Calculated properties

Crystal, Space group, System, Theory, Remark, Magnetic moment [μB/atom]
Ru2CoCu, R-3m, -, r2SCAN+rVV10, doubtful, 0.6
Hf2TiMnAl3, P6mm, under uniaxial strain of +2% in the [11-20] direction, r2SCAN meta-GGA, doubtful, 0.3